Computed values

r2SCAN+U predicts that AuCoF8 in C2/m has a computed direct band gap of 1.49 eV.

HSE06 hybrid DFT gives Ba2LaO6Sb in R-3 a computed direct band gap of 5.93 eV.

r2SCAN+rVV10 predicts that AgCuK2O4 in Amm2 has a computed direct band gap of 1.61 eV.

HSE06 hybrid DFT gives tristrontium tungstate in Fm-3m a computed direct band gap of 4.33 eV, a mass per unit volume of 5.90 g/cm^3 and an E_compound − E_competing phases of 137 meV atom⁻¹.

HSE06 hybrid DFT gives As2Mg3Na3P in P4/nmm a computed direct band gap of 1.92 eV.

HSE06 hybrid DFT predicts that Lu2O6PbSr in P21 has a computed direct band gap of 3.97 eV.

HSE06 hybrid DFT gives poly(dicarbon monofluoride) in P-3m1 a computed direct band gap of 5.55 eV.

HSE06 hybrid DFT gives Ca4SbPO in I4mm a computed direct band gap of 2.04 eV.

HSEsol predicts that BaPt in Fm-3m has a computed direct band gap of 0.23 eV, a mass per unit volume of 8.78 g/cm^3 and an E_compound − E_competing phases of 204 meV atom⁻¹.

HSE06 hybrid DFT gives MgMn4ZnAs4 in I-42m a computed direct band gap of 1.56 eV.

HSEsol gives chalcopyrite cadmium silicon arsenide a computed direct band gap of 1.54 eV, a mass per unit volume of 5.17 g/cm^3 and an E_compound − E_competing phases of -55 meV atom⁻¹. In the lab, it shows a band gap of 1.6 eV (chalcopyrite, 298 K) and a density of 5.12 g/cm³ (chalcopyrite, from lattice constants).

r2SCAN+U+rVV10 gives Ag3FeCl6 in P21/c a computed direct band gap of 1.25 eV.

HSE06 hybrid DFT predicts that B2KNbO6 in Pmn21 has a computed direct band gap of 5.16 eV.

HSE06+D3 gives CsI3V in P63/mmc a computed direct band gap of 3.72 eV and a mass per unit volume of 5.11 g/cm^3.

HSE06 hybrid DFT predicts that Cs5Al2F11 in P4/mmm has a computed direct band gap of 8.04 eV.

HSE06 hybrid DFT gives Ba2O6Sr in P-62m a computed direct band gap of 4.57 eV.

HSE06 hybrid DFT predicts that Cs6Pb7Tl2 in P1 has a computed direct band gap of 1.16 eV.

r2SCAN+U gives NiO8ScV2 in P-1 a computed direct band gap of 0.98 eV.

HSE06 hybrid DFT gives sodium orthovanadate in P-43m a computed direct band gap of 5.77 eV.

r2SCAN+rVV10 gives Ca(ClO4)2 in I-4m2 a computed direct band gap of 6.52 eV.

HSE06 hybrid DFT predicts that Be2H5K in C2/c has a computed direct band gap of 6.59 eV, a mass per unit volume of 1.16 g/cm^3 and an E_compound − E_competing phases of -5 meV atom⁻¹.

r2SCAN+D4 gives H3IO2 in Cm a computed direct band gap of 1.94 eV.

r2SCAN meta-GGA predicts that CsO8P2Ta in R-3 has a computed direct band gap of 4.32 eV.

HSE06 hybrid DFT predicts that AsF4Li in C2 has a computed direct band gap of 6.78 eV.